compound; space group; case; theory; median mean free path of heat carriers [nm]; median group speed of heat-conducting phonon modes [km/s]; thermal-conductivity-weighted median phonon lifetime [ps]
TiCu2Cs2Se4; P42/mcm; at 300 K; r2SCAN+rVV10; 22; 1.6; 13
perovskite HfSrS3; -; at 600 K; r2SCAN; 12; 2.3; 5.3
Cu2GaBS4; I-4; at 600 K; r2SCAN; 55; 3.0; 14
PdSeO3; Pnma; at 300 K; r2SCAN; 36; 2.4; 14
SnAlAgTe4; I-4; at 300 K; r2SCAN+rVV10; 59; 1.5; 37
ordered ZrSe1.5S0.5; Pmn21; at 600 K; r2SCAN+rVV10; 22; 2.6; 11
UCa2K3Te6; C2/m; at 300 K; r2SCAN+rVV10; 22; 1.4; 15
CaBaGe; Pnma; at 600 K; r2SCAN; 16; 1.9; 7.0
ScY3O6; Ia-3; at 300 K; r2SCAN; 70; 3.5; 19
NdScO3; Pnma; at 300 K; r2SCAN; 71; 3.2; 19
PtTe2; P-3m1; at 600 K; r2SCAN+rVV10; 21; 1.9; 9.9
Sc2TeSe2; Immm; at 300 K; r2SCAN+rVV10; 30; 2.3; 14